First-principles data

Hf₃Cu₆Ga₅ (No. 12); r2SCAN; lattice parameter a 12.34 Å; unit-cell parameter b 8.755 Å; unit cell dimension c 4.046 Å
LiBa₃SrB₃N₆ (No. 166); AK13 (remark: doubtful); electron effective mass m* 1.00 m_e
Ti₂Se₃ (No. 11), (010) slab, 3.5 Å film; r2SCAN; average DOS within approximately ±0.2 eV of the Fermi level 0.759 states/eV per atom
Mn4CoAl5 (P4/mmm); r2SCAN; average volume per atom 13.0 Å³/atom
SrPdSb (No. 194), Au(Pd), 1 in 12; r2SCAN; energy of substitution -0.06 eV
CeCo4B4-type YRh₄B₄, Ag(Rh), 6.25% Ag; r2SCAN; lattice parameter a 5.318 Å; unit cell dimension c 7.454 Å; mean distance between the dopant and its 5 nearest neighbours 2.348 Å; change in cell volume per atom 0.848 %
Ni₈SiGe₇ (No. 146); OFR2; average DOS within approximately ±0.4 eV of the Fermi level 0.464 states/eV per atom
black P (No. 64), Bi(P), 1 in 24; r²SCAN+D3(BJ); lattice parameter a 3.331 Å; unit-cell parameter b 10.78 Å; unit cell dimension c 4.502 Å; mean distance between the dopant and its 3 nearest neighbours 2.642 Å; change in cell volume per atom 4.293 %
ScPt5P (P4/mmm); r2SCAN; lattice parameter a 3.965 Å; unit cell dimension c 6.919 Å
SnGe₃O₈ (No. 10), Se(O) (site 3 of 4), 1 in 32; PBEsol; energy of substitution 5.61 eV
Sr₄N₂BrI (No. 166), neutral Srᵢ, 32-atom cell, from the pure elements; LDA (remark: doubtful: it includes the strain energy of another functional's geometry); defect formation enthalpy ΔHf 4.06 eV
Hf₂VSe₆ (No. 148); r²SCAN+rVV10; calculated bandgap energy 0.00 eV
MgLa₉Sn₂ (No. 123); vdW-DF-C09 (remark: doubtful: the average over energy may be far from the value at the Fermi level itself, and can even change the other way); average DOS within approximately ±0.4 eV of the Fermi level 1.266 states/eV per atom
Ta₅Ti₃C₈ (No. 160); r²SCAN+SOC (remark: doubtful: it includes the strain energy of another functional's geometry); formation energy -0.88 eV/atom
Ba₃SiCl₂ (No. 71), neutral V(Cl), 30-atom cell, from the pure elements; r2SCAN; defect formation enthalpy ΔHf 4.71 eV
Hg₂SiS₄ (No. 121), (101) slab, 15.1 Å film; r²SCAN+D3(BJ); electron affinity χ 4.65 eV
MgZrNi₂Bi₂ (No. 122); PET-OMat-S (machine-learned potential) (remark: without LO-TO splitting); top zone-centre optical mode 230 cm-1
Au₄Cu (No. 87), (100) slab, 12.8 Å film; TM; average DOS within approximately ±0.2 eV of the Fermi level 0.276 states/eV per atom
K₂SrThSe₄ (No. 10), Ce(Th), 1 in 4; HSE06; calculated max. energy gap near EF 1.979 eV; calculated gap between the highest occupied and lowest unoccupied levels 1.979 eV
BaIrRhCu (No. 160), (112̄0) slab, 8.7 Å film; r2SCAN; average DOS within approximately ±0.2 eV of the Fermi level 0.658 states/eV per atom; DOS spin polarization near EF -20.04 %; largest local magnetic moment (spin contribution) 0.566 Bohr magnetons
Ni₈PtSi₃ (No. 1), far pair; GAM (remark: doubtful: it includes the strain energy of another functional's geometry); pair interaction energy (negative = attractive) 0.096 eV
Cd₃HgTe₄ (No. 156), neutral V(Cd) (site 2 of 3), 32-atom cell; PBEsol; calculated max. energy gap near EF 0.298 eV; calculated gap between the highest occupied and lowest unoccupied levels 0.000 eV [measured: Cd0.75Hg0.25Te (alloy, F-43m): optical gap = 1.03 eV (film, electrodeposited, annealed at 300 C, optical absorption)]
Heusler MnCo2Si (Fm-3m), Hf substituting for Co, 1 in 16; PET-OMat-S (machine-learned potential); energy of substitution 1.91 eV
ZrTe₃, neutral V(Te) (next to 4 Zr) in a sheet, 32-atom cell; LDA (remark: doubtful); vacuum work function 5.17 eV
La5Pd2Al (Fmmm), Ge substituting for Al, 1 in 4; PBEsol; energy of substitution -1.20 eV
L12 AuCu₃, Ir(Cu), 1 in 24; HSE06; average DOS within approximately ±0.4 eV of the Fermi level 0.222 states/eV per atom
L12-ordered Au₃Cu, Ga(Cu), 12.5% Ga; r2SCAN; average DOS within approximately ±0.4 eV of the Fermi level 0.294 states/eV per atom
K₂Cu₂SiC₃ (No. 107); PBEsol; average volume per atom 25.1 Å³/atom
KGaPo₂ (No. 140), (101) slab, 5.5 Å film; WC; ionization potential 4.08 eV
monoclinic V₆C₅ (No. 12), (110) slab, 12.5 Å film; vdW-DF-C09; vacuum work function 3.22 eV
Fe₂Ge, (110)-oriented slab, about 11 Å thick, with Ru for the outermost Fe; PBEsol; average DOS within approximately ±0.2 eV of the Fermi level 0.915 states/eV per atom; DOS spin polarization near EF -12.37 %; largest local magnetic moment (spin contribution) 2.171 Bohr magnetons
Sn₂Pt₃S₂Se₈ (No. 156), neutral Seᵢ, 45-atom cell; r²SCAN+D3(BJ); average DOS within approximately ±0.4 eV of the Fermi level 0.139 states/eV per atom